Calculated properties

## non-crystalline GeSe2, one Kr atom
rev-vdW-DF2 on r2SCAN+rVV10 geometries results
remark: not checked against measurements; a learned potential made the glass; in some cells counted from a lower form of the glass, or one of the path's saddles is unconfirmed, so the barrier may be too low
median diffusion barrier over 5 cells (highest point on the lowest-barrier path through the glass, relative to the lowest-energy site): 1.07 eV